Simulation summary

According to r²SCAN, interstitial O in Y4C7 in P21/c has a binding energy of one added O atom of 2.86 eV, a volume that one added O atom takes up of 7.8 Å³ and a change of the cell's net moment with one O atom added of 0.00 μB.
At the r²SCAN level, O at an interstitial site in L12 Zr3Al shows a binding energy of one added O atom of 4.96 eV, a volume that one added O atom takes up of 5.9 Å³ and a change of the cell's net moment with one O atom added of 0.00 μB.
At the r²SCAN level, O at an interstitial site in Mg2Ag3Ga in Cmmm shows a binding energy of one added O atom of 2.88 eV, a volume that one added O atom takes up of 7.7 Å³ and a change of the cell's net moment with one O atom added of 0.00 μB.
At the r²SCAN level, O at an interstitial site in PrMg5 in P6/mmm (remark: 4f moments left out) shows a binding energy of one added O atom of 4.49 eV, a volume that one added O atom takes up of -1.4 Å³ and a change of the cell's net moment with one O atom added of 0.00 μB.